DFT results

We ran DFT (PBEsol) on monoclinic CoZnO2 (Cm) ((001) plane strained biaxially by -1%) (remark: doubtful) and found that its density of states within about 0.4 eV of the Fermi level is 0.444 states/eV per atom and its spin polarisation near the Fermi level is -88.56 %. We ran DFT (PBEsol) on trigonal CdMgTe2 (P3m1) and found that its elastic constant C33 is 62.98 GPa, its elastic constant C44 is 10.39 GPa, its Poisson's ratio (Hill average) is 0.357, its longitudinal speed of sound in a polycrystal is 3.385 km/s, its transverse speed of sound in a polycrystal is 1.596 km/s and its elastic Debye temperature is 165.4 K. We ran DFT-LDA on tetragonal TiSnS4 (I-4) (uniaxial strain ∥ [001]: -3%) and found that its lowest optical phonon at the zone centre (negative if imaginary) is 77.58 cm⁻¹. We ran DFT-LDA on tetragonal Mg2Co3Ni3C2 (P-4m2) ((001) plane strained biaxially by +1.5%) and found that its strain normal to the (001) plane is -0.820 %.